## NbRhPb in #216, on the lattice of NbRhSn
revM06 results
calculated energy gap: 2.89 eV

## Pb₄MgS₃Se₂ in #107
r2SCAN+rVV10 results
calculated energy gap: 0.94 eV